Simulation summary

When CaSi₂CN₂ (Cm) is calculated with r²SCAN, the ΔE_f is -1.0 eV per atom.